Simulation summary

## NaMn3O6 (C2/m, no. 12), (0 1 0) slab, 16.9-Å-thick slab
PBEsol results
surface energy: 1.26 J m⁻²

## BeHgS2 (R3m, no. 160)
HSE06 results
calculated E_gap: 1.87 eV

## wurtzite ZnS (P63mc), Zr substituting for Zn, 1 in 18
HSE06 results
remark: doubtful: it includes the strain energy of another functional's geometry
ΔE_sub: 1.02 eV

## V2Ir9Cu (P4/mmm, no. 123), neutral vanadium antisite on the Cu site, 48-atom supercell
PBEsol results
N(E) within ~0.4 eV of E_F: 0.758 states/eV per atom

## α-V2O5 (Pmmn), (100) surface, 8.8 Å film
r²SCAN results
CBM depth below vacuum: 5.70 eV
lab value: V2O5 (Pmmn): electron affinity = 6.46 eV

## MgCu2O4 (Imma, no. 74), neutral Mg antisite on the Cu site (6-fold site), 28-atom supercell
r²SCAN results
remark: doubtful
mean radial displacement of the defect's first coordination shell (positive outward): 0.097 Å
maximum change in position of a host atom: 0.146 Å

## MgSbSe2I (C2/m, no. 12), (0 1 0) slab, 6.1-Å-thick slab
HISS+SOC results
CBM depth below vacuum: 4.46 eV

## HfTiNb2Ge2 (I4mm, no. 107)
TM results
N(E) within ~0.2 eV of E_F: 0.516 states/eV per atom

## Y2IrNi3Ga4 (P-4m2, no. 115), neutral Ga antisite on the Y site, 30-atom supercell
r²SCAN results
N(E) within ~0.4 eV of E_F: 0.482 states/eV per atom

## PdAgO3 (Cmmm), S substituting for O (3-fold site), 1 in 18
LDA results
remark: doubtful: it includes the strain energy of another functional's geometry
ΔE_sub: 1.38 eV

## Mn3Fe2Co2 (R-3m, no. 166)
r²SCAN results
cell volume per atom: 10.1 Å³/atom

## Au5Ag4Al (P4/mmm, no. 123), (1 1 0) slab, 8.3-Å-thick slab
r²SCAN results
surface energy: 0.99 J m⁻²